Q: What does HSE give for Si3C2Ge [I-4m2]?
A: The mean atomic volume is 13 Å^3/atom.